HI(ads) on CoSi2(111) with Si termination
functional: rev-vdW-DF2
remark: some starts fell apart, so it may be short-lived
ZPE change on adsorption: 0.03 eV
net Bader charge of the adsorbate: -0.02 e
ΔΦ upon adsorption (1 adsorbate per 1.12 nm²): -0.18 eV
highest-frequency harmonic mode of the adsorbate: 2077 cm⁻¹

SiBr4(ads) on Mo5Si3(110) with Si termination
functional: rev-vdW-DF2
ZPE change on adsorption: 0.02 eV
net Bader charge of the adsorbate: -0.05 e
ΔΦ upon adsorption (1 adsorbate per 1.01 nm²): -0.19 eV
highest-frequency harmonic mode of the adsorbate: 472 cm⁻¹

SiH3OC(CF3)(CHC(CF3)(O)) on Rh(211)
functional: rev-vdW-DF2
remark: some starts fell apart, so it may be short-lived
ZPE change on adsorption: -0.04 eV
net Bader charge of the adsorbate: -0.63 e
ΔΦ upon adsorption (1 adsorbate per 1.78 nm²): 0.14 eV
highest-frequency harmonic mode of the adsorbate: 3066 cm⁻¹

cyclo[CH(CH2CH3)CH2CH2CH2CH2CH2] adsorbed on Ru(0001)
functional: rev-vdW-DF2
ZPE change on adsorption: -0.11 eV
net Bader charge of the adsorbate: 0.03 e
ΔΦ upon adsorption (1 adsorbate per 1.02 nm²): -1.06 eV
highest-frequency harmonic mode of the adsorbate: 3015 cm⁻¹

WOCl3(ads) on W(110)
functional: rev-vdW-DF2
ZPE change on adsorption: 0.03 eV
net Bader charge of the adsorbate: -1.23 e
ΔΦ upon adsorption (1 adsorbate per 1.14 nm²): 0.20 eV
highest-frequency harmonic mode of the adsorbate: 633 cm⁻¹

SiF4 adspecies on the Si-terminated (011) surface of IrSi (cell axes b < a < c)
functional: rev-vdW-DF2
ZPE change on adsorption: 0.02 eV
net Bader charge of the adsorbate: -0.06 e
ΔΦ upon adsorption (1 adsorbate per 1.57 nm²): 0.00 eV
highest-frequency harmonic mode of the adsorbate: 977 cm⁻¹

O2 adsorbed on Al/Sc-terminated Al3Sc(111)
functional: rev-vdW-DF2
remark: some starts fell apart, so it may be short-lived
ZPE change on adsorption: 0.02 eV
net Bader charge of the adsorbate: -1.69 e
ΔΦ upon adsorption (1 adsorbate per 1.16 nm²): 0.28 eV
highest-frequency harmonic mode of the adsorbate: 536 cm⁻¹

SiF4(ads) on Mo(321)
functional: rev-vdW-DF2
ZPE change on adsorption: 0.01 eV
net Bader charge of the adsorbate: -0.12 e
ΔΦ upon adsorption (1 adsorbate per 1.11 nm²): -0.20 eV
highest-frequency harmonic mode of the adsorbate: 988 cm⁻¹

C2H4 adsorbed on Al-terminated γ-TiAl(110)
functional: rev-vdW-DF2
ZPE change on adsorption: -0.01 eV
net Bader charge of the adsorbate: -1.49 e
ΔΦ upon adsorption (1 adsorbate per 1.37 nm²): -0.35 eV
highest-frequency harmonic mode of the adsorbate: 2991 cm⁻¹

CO2 adsorbed on Al/Ni-terminated NiAl(110)
functional: rev-vdW-DF2
ZPE change on adsorption: -0.01 eV
net Bader charge of the adsorbate: -1.46 e
ΔΦ upon adsorption (1 adsorbate per 0.94 nm²): 0.37 eV
highest-frequency harmonic mode of the adsorbate: 1292 cm⁻¹

SiBr2Cl2 bound to the Si-terminated (210) face of HfSi (unit cell with b < c < a)
functional: rev-vdW-DF2
ZPE change on adsorption: 0.01 eV
net Bader charge of the adsorbate: -0.17 e
ΔΦ upon adsorption (1 adsorbate per 1.07 nm²): -0.33 eV
highest-frequency harmonic mode of the adsorbate: 573 cm⁻¹

AlH(CH3)Cl(ads) on RuAl(100) with Al termination
functional: rev-vdW-DF2
ZPE change on adsorption: 0.05 eV
net Bader charge of the adsorbate: -0.40 e
ΔΦ upon adsorption (1 adsorbate per 1.07 nm²): 0.43 eV
highest-frequency harmonic mode of the adsorbate: 2999 cm⁻¹

Al(acac)Cl2 adsorbed on Al-terminated θ-CuAl2(001), acac: acetylacetonate
functional: rev-vdW-DF2
remark: an adsorbate has partly split
ZPE change on adsorption: -0.04 eV
net Bader charge of the adsorbate: -2.23 e
ΔΦ upon adsorption (1 adsorbate per 1.83 nm²): 0.31 eV
highest-frequency harmonic mode of the adsorbate: 3060 cm⁻¹

Co(iPr-dad)2 adsorbed on Co/Si-terminated CoSi(100), iPr-dad: 1,4-diisopropyl-1,4-diazabutadiene
functional: rev-vdW-DF2
remark: an adsorbed state has a lower form, perhaps behind a barrier
ZPE change on adsorption: 0.02 eV
net Bader charge of the adsorbate: -0.36 e
ΔΦ upon adsorption (1 adsorbate per 1.56 nm²): -1.35 eV
highest-frequency harmonic mode of the adsorbate: 3103 cm⁻¹

SiF4 adsorbate on Ru/Si-terminated RuSi(110) in the CsCl structure
functional: rev-vdW-DF2
ZPE change on adsorption: 0.02 eV
net Bader charge of the adsorbate: -0.06 e
ΔΦ upon adsorption (1 adsorbate per 0.97 nm²): -0.04 eV
highest-frequency harmonic mode of the adsorbate: 983 cm⁻¹

CpH adsorbed on Si-terminated TaSi2(10-12)
functional: rev-vdW-DF2
ZPE change on adsorption: 0.05 eV
net Bader charge of the adsorbate: -1.29 e
ΔΦ upon adsorption (1 adsorbate per 1.53 nm²): -0.54 eV
highest-frequency harmonic mode of the adsorbate: 3108 cm⁻¹

SiI3CH3(ads) on NbSi2(10-12) with Si termination
functional: rev-vdW-DF2
remark: an adsorbed state has a lower form, perhaps behind a barrier
ZPE change on adsorption: 0.01 eV
net Bader charge of the adsorbate: 0.02 e
ΔΦ upon adsorption (1 adsorbate per 1.53 nm²): -0.89 eV
highest-frequency harmonic mode of the adsorbate: 3037 cm⁻¹

PH3 on the mixed aluminum/cobalt-terminated CoAl (110) surface
functional: rev-vdW-DF2
ZPE change on adsorption: 0.1 eV
net Bader charge of the adsorbate: 0.05 e
ΔΦ upon adsorption (1 adsorbate per 0.91 nm²): -0.53 eV
highest-frequency harmonic mode of the adsorbate: 2295 cm⁻¹

Ir(C2H4)2(acac)/Ir(211), acac: acetylacetonate
functional: rev-vdW-DF2
ZPE change on adsorption: -0.09 eV
net Bader charge of the adsorbate: -0.16 e
ΔΦ upon adsorption (1 adsorbate per 1.82 nm²): -1.04 eV
highest-frequency harmonic mode of the adsorbate: 3103 cm⁻¹

CH3CH2CH3 on the mixed hafnium/nitrogen-terminated HfN (100) surface
functional: rev-vdW-DF2
remark: the program warned about an electronic state
ZPE change on adsorption: 0.01 eV
net Bader charge of the adsorbate: -0.09 e
ΔΦ upon adsorption (1 adsorbate per 1.03 nm²): -0.35 eV
highest-frequency harmonic mode of the adsorbate: 2999 cm⁻¹

CH3C(CH2)OH(ads) on Cu(111)
functional: rev-vdW-DF2
ZPE change on adsorption: 0.01 eV
net Bader charge of the adsorbate: 0.08 e
ΔΦ upon adsorption (1 adsorbate per 0.9 nm²): -0.77 eV
highest-frequency harmonic mode of the adsorbate: 3472 cm⁻¹

H2O adsorbed on Ni/Si-terminated NiSi(010) (axes b < a < c)
functional: rev-vdW-DF2
ZPE change on adsorption: 0.06 eV
net Bader charge of the adsorbate: -0.14 e
ΔΦ upon adsorption (1 adsorbate per 1.16 nm²): -0.27 eV
highest-frequency harmonic mode of the adsorbate: 3248 cm⁻¹

SiBr3Cl adsorbed on Si-terminated hexagonal MoSi2(10-11)
functional: rev-vdW-DF2
ZPE change on adsorption: 0.02 eV
net Bader charge of the adsorbate: -0.02 e
ΔΦ upon adsorption (1 adsorbate per 1.07 nm²): -0.13 eV
highest-frequency harmonic mode of the adsorbate: 562 cm⁻¹

CO2(ads) on NiSi2(111) with Si termination
functional: rev-vdW-DF2
ZPE change on adsorption: -0.01 eV
net Bader charge of the adsorbate: -2.11 e
ΔΦ upon adsorption (1 adsorbate per 1.15 nm²): 0.34 eV
highest-frequency harmonic mode of the adsorbate: 995 cm⁻¹

CH3Br adsorbed on the Si-terminated (112) surface of tetragonal WSi2
functional: rev-vdW-DF2
ZPE change on adsorption: 0.02 eV
net Bader charge of the adsorbate: 0.06 e
ΔΦ upon adsorption (1 adsorbate per 1.24 nm²): -0.51 eV
highest-frequency harmonic mode of the adsorbate: 3103 cm⁻¹

cyclo[CH2CH2CH2CH2CH2CH2CHCH]* on Pt(111)
functional: rev-vdW-DF2
ZPE change on adsorption: 0.02 eV
net Bader charge of the adsorbate: 0.13 e
ΔΦ upon adsorption (1 adsorbate per 1.29 nm²): -0.90 eV
highest-frequency harmonic mode of the adsorbate: 2975 cm⁻¹

HCN adsorbed on Si-terminated MnP-type RhSi(011) (axes b < a < c)
functional: rev-vdW-DF2
ZPE change on adsorption: 0.06 eV
net Bader charge of the adsorbate: -0.81 e
ΔΦ upon adsorption (1 adsorbate per 1.58 nm²): 0.14 eV
highest-frequency harmonic mode of the adsorbate: 2927 cm⁻¹

Al(CH3CH(CH2)CH3)2(CH3CH(CH3)O) adsorbed on Al-terminated Al3Ti(110)
functional: rev-vdW-DF2
remark: some starts fell apart, so it may be short-lived
ZPE change on adsorption: -0.02 eV
net Bader charge of the adsorbate: -0.65 e
ΔΦ upon adsorption (1 adsorbate per 1.87 nm²): -0.28 eV
highest-frequency harmonic mode of the adsorbate: 3018 cm⁻¹

Al(C2H5)2(CH3O)(ads) on Al3Ta(110) with Al termination
functional: rev-vdW-DF2
remark: some starts fell apart, so it may be short-lived
ZPE change on adsorption: 0.01 eV
net Bader charge of the adsorbate: -0.95 e
ΔΦ upon adsorption (1 adsorbate per 1.4 nm²): -0.45 eV
highest-frequency harmonic mode of the adsorbate: 3005 cm⁻¹

CH3CH(CH3)CH3 on the mixed aluminum/iridium-terminated IrAl (110) surface
functional: rev-vdW-DF2
ZPE change on adsorption: -0.03 eV
net Bader charge of the adsorbate: -0.01 e
ΔΦ upon adsorption (1 adsorbate per 1.02 nm²): -0.44 eV
highest-frequency harmonic mode of the adsorbate: 2989 cm⁻¹

SiF2 adsorbed on Si/Ti-terminated C54-TiSi2(131) (axes a < b < c)
functional: rev-vdW-DF2
ZPE change on adsorption: 0.05 eV
net Bader charge of the adsorbate: -0.52 e
ΔΦ upon adsorption (1 adsorbate per 1.11 nm²): 0.46 eV
highest-frequency harmonic mode of the adsorbate: 806 cm⁻¹